Simulation summary

1. gaseous GeH2FCl, name: chlorofluorogermane: PBE0-D3(BJ)//ωB97X-D3(BJ) vertical ionization energy 11.60 eV
2. gaseous SiCl3(OSiMe3), name: trichloro(trimethylsiloxy)silane: r²SCAN-D4//ωB97X-D3(BJ) (remark: not checked against measurements) vertical ionization energy 9.86 eV, adiabatic ionization energy 9.33 eV, adiabatic electron affinity 0.52 eV, anion vertical detachment energy 2.70 eV
3. gaseous VO(NH2)3, name: triamidooxovanadium: PBE0-D3(BJ)//ωB97X-D3(BJ) (remark: not checked against measurements) vertical ionization energy 8.66 eV, adiabatic ionization energy 8.34 eV, vertical electron affinity 0.01 eV, adiabatic electron affinity 1.03 eV, anion vertical detachment energy 1.88 eV
4. gaseous GaBr3(C2H4), name: tribromo(ethylene)gallium: CCSD(T)//ωB97X-D3(BJ) (remark: not checked against measurements) vertical ionization energy 10.40 eV, adiabatic ionization energy 9.72 eV, vertical electron affinity -0.01 eV, adiabatic electron affinity 2.11 eV, anion vertical detachment energy 3.35 eV
5. gaseous BH2(SiMe3), name: (trimethylsilyl)borane: ωB97M-V//ωB97X-D3(BJ) (remark: not checked against measurements) vertical ionization energy 9.73 eV, adiabatic ionization energy (the cation is rearranged) 8.27 eV, vertical electron affinity 0.34 eV, adiabatic electron affinity 0.63 eV, anion vertical detachment energy 0.77 eV
6. gaseous V(iPr)Cl3, name: trichloro(isopropyl)vanadium: ωB97M-V//ωB97X-D3(BJ) (remark: not checked against measurements) vertical ionization energy 8.81 eV, adiabatic ionization energy (the cation is rearranged) 8.12 eV, vertical electron affinity 2.82 eV, adiabatic electron affinity 3.38 eV, anion vertical detachment energy 3.81 eV
7. gaseous Mo(O2CH)2, name: bis(formato)molybdenum: PBE0-D3(BJ)//ωB97X-D3(BJ) (remark: not checked against measurements) vertical ionization energy 8.61 eV, adiabatic ionization energy 7.92 eV, vertical electron affinity 0.28 eV
8. gaseous Si(vinyl)Cl2, name: dichloro(vinyl)silicon: B2GP-PLYP-D3(BJ)//ωB97X-D3(BJ) (remark: not checked against measurements) vertical ionization energy 8.23 eV, adiabatic ionization energy 7.05 eV, vertical electron affinity 1.35 eV, adiabatic electron affinity 2.24 eV, anion vertical detachment energy 3.08 eV
9. gaseous RuCpEt(CO), name: carbonyl(cyclopentadienyl)(ethyl)ruthenium: ωB97M-V//ωB97X-D3(BJ) (remark: not checked against measurements) vertical ionization energy 7.54 eV, adiabatic ionization energy 7.04 eV, adiabatic electron affinity (the anion is rearranged) 0.69 eV, anion vertical detachment energy (the anion is rearranged) 1.71 eV
10. gaseous ScH2, name: scandium dihydride: r²SCAN-D4//ωB97X-D3(BJ) (remark: not checked against measurements) vertical ionization energy 6.85 eV, vertical electron affinity 0.77 eV, adiabatic electron affinity 0.83 eV, anion vertical detachment energy 0.86 eV
11. gaseous Hf(NEt2), name: (diethylamido)hafnium: PBE0-D3(BJ)//ωB97X-D3(BJ) (remark: not checked against measurements) vertical ionization energy 5.88 eV, adiabatic ionization energy 5.72 eV
12. gaseous Ru(OMe)2, name: dimethoxoruthenium: PBE0-D3(BJ)//ωB97X-D3(BJ) (remark: not checked against measurements) vertical ionization energy 8.18 eV, vertical electron affinity 1.17 eV, adiabatic electron affinity 1.32 eV, anion vertical detachment energy 1.46 eV
13. gaseous ZrMe, name: methylzirconium: B2GP-PLYP-D3(BJ)//ωB97X-D3(BJ) (remark: not checked against measurements; a ground state's spin is unsure; spin-contaminated) vertical ionization energy 6.10 eV, adiabatic ionization energy 6.08 eV, vertical electron affinity 0.54 eV, adiabatic electron affinity 0.60 eV
14. gaseous Al(allyl), name: (allyl)aluminium: PBE0-D3(BJ)//ωB97X-D3(BJ) (remark: not checked against measurements) vertical ionization energy 8.01 eV, adiabatic ionization energy (the cation is rearranged) 7.52 eV
15. gaseous SiMeI, name: iodo(methyl)silicon: r²SCAN-D4//ωB97X-D3(BJ) (remark: not checked against measurements) vertical ionization energy 8.36 eV, adiabatic ionization energy 8.01 eV, vertical electron affinity 1.15 eV, adiabatic electron affinity 1.36 eV, anion vertical detachment energy 1.44 eV
16. gaseous SeO2F, name: fluorodioxoselenium: CCSD(T)//ωB97X-D3(BJ) (remark: not checked against measurements) vertical ionization energy 12.09 eV, adiabatic ionization energy (the cation is rearranged) 10.76 eV, vertical electron affinity 4.03 eV, anion vertical detachment energy 4.68 eV